compound & case & method & remark & electron barrier shift (positive for an increase in effective work function) [eV] \\
\hline
extra Cl atom at an interstitial site in a stack of monoclinic HfO2(001) between Ti3AlC(001) electrodes & 1.9 Å from the terminating plane of the electrode at interface 1, density per area 7.5×10¹³ cm⁻² & LAK & one site in one model; another form of the defect shifts it differently; only its sign was checked against measurements & -0.05 \\
substitutional Al at the Zr site in an amorphous ZrO2 stack between TiN(001) electrodes with 5.2 extra O/nm² & 2.5 angstrom from the electrode's outer atomic plane at interface no. 1, bonding partners 1 N and 6 O, 8.6×10¹³ per square centimetre & DFT (r2SCAN) & one site in one model; includes a wider rearrangement of the stack; only its sign was checked against measurements & 0.17 \\
Ge-for-Al substitution in the Mo(110)/a-Al2O3/Mo(110) stack (excess O: 6.2 nm⁻²) & 2.4 Å from the outermost electrode plane at interface 1, site bonded to 5 O, 8.9×10¹³ cm⁻² & DFT (r2SCAN) & one site in one model; includes a wider rearrangement of the stack; only its sign was checked against measurements & -0.10 \\
F_O in a stack of (010)-oriented m-HfO2 between (001)-oriented TiN electrodes with an O excess of 7.5 nm⁻² & 3-fold Hf-coordinated site in m-HfO2, 4.5 Å from the electrode's outermost plane at interface 1, 9.4×10¹³ cm⁻² & DFT (r2SCAN) & one site in one model; includes a wider rearrangement of the stack; only its sign was checked against measurements & -0.30 \\
interstitial C in a stack of amorphous HfO2 and amorphous SiO2 between TiN(001) electrodes with 1.7 more O per nm² & in the electrode's outer plane at interface 1 (with the amorphous HfO2), 8.6×10¹³ per cm² & LAK & one site in one model; includes a wider rearrangement of the stack; only its sign was checked against measurements & -0.01 \\